Calculations on RbK2SnSb3 (Cm) with r2SCAN+rVV10 yield a reflectance (450 nm) of 37 %, a reflectance (550 nm) of 36 %, a reflectance (633 nm) of 33 % and a reflectance (650 nm) of 33 %. With r2SCAN+U, we obtain for BiCuNiO4 (No. 74) a shear modulus of 52.5 GPa, a Young's modulus of 139 GPa, a Poisson ratio of 0.32, a density of 7.66 g/cm³, a hydrostatic bulk modulus of 129 GPa and a universal anisotropy index of 0.41. Calculations on VP4O12 (No. 15) with r2SCAN+U yield a largest spin moment within a sphere of 0.82 μB. With r²SCAN, we obtain for Sr15Pd5O24 (No. 5) an electrons per atom (filled shells, Pd 4d) of 8.0, a band centre from the valence band top (filled shells, Pd 4d) of -3.57 eV, an electrons per atom (filled shells, O 2p) of 5.2 and a band centre from the valence band top (filled shells, O 2p) of -2.24 eV. Calculations on MgHfZrPd (No. 99) with r²SCAN yield a bulk modulus of 94 GPa. Calculations on C10H12N4O5S2Zn (C2/c) with r2SCAN+rVV10 yield a nearest neighbours (O–H) of 0.99 Å, a nearest neighbours (N–H) of 1.02 Å, a nearest neighbours (C–H) of 1.08 Å, a nearest neighbours (C–O) of 1.25 Å, a nearest neighbours (C–N) of 1.33 Å and a nearest neighbours (C–C) of 1.35 Å. Calculations on Sb2Te5 (No. 12) with r2SCAN+rVV10 yield an electron mass (along b) of 0.11 m_e, an electron mass (at 9° from the normal to the ab plane) of 0.15 m_e and an electron mass (at 9° from a) of 0.99 m_e. With r²SCAN, we obtain for ordered Sr1.5Ca0.5Cu (No. 12) a nearest neighbours (Cu–Cu) of 2.44 Å, a nearest neighbours (Ca–Cu) of 3.04 Å and a nearest neighbours (Sr–Cu) of 3.09 Å. Calculations on FrPbBiCl6 (P312) with r2SCAN+rVV10 yield a mean Bader basin volume (Fr) of 45.1 Å³, a mean Bader basin volume (Pb) of 24.6 Å³, a mean Bader basin volume (Bi) of 20.5 Å³ and a mean Bader basin volume (Cl) of 36.1 Å³. With r²SCAN, we obtain for ordered Pd3Ga0.5Al0.5 (No. 123) an absorption of a small sphere in water (400 to 700 nm) of 13 μm²/μm³ and an absorption of a small sphere in water (700 to 1350 nm) of 5.0 μm²/μm³. Calculations on Sr3Au4Si4 (No. 71) with r²SCAN yield a bulk modulus of 79 GPa. With r2SCAN+rVV10, we obtain for Cs2NaCuCl6 (Fm-3m) an electrons per atom (filled shells, Cs 5p) of 6.0, a band centre from the valence band top (filled shells, Cs 5p) of -5.74 eV, an electrons per atom (filled shells, Cu 3d) of 9.1, a band centre from the valence band top (filled shells, Cu 3d) of -3.29 eV, an electrons per atom (filled shells, Cl 3p) of 5.6 and a band centre from the valence band top (filled shells, Cl 3p) of -1.29 eV.